| Compound | Functional | Magnetization M [μ_B/atom] |
|---|---|---|
| half-Heusler TiFeSb | r²SCAN | 0.33 |